First-principles data

Crystal & Space group & Theory & E$_f$ [eV atom⁻¹] \\
\hline
SnPb$_3$CGe$_3$ & P3m1 & DFT (PBEsol) & 0.67 \\
Y$_3$Ag$_3$ZrTe$_8$ & R-3m & DFT (PBEsol) & -0.81 \\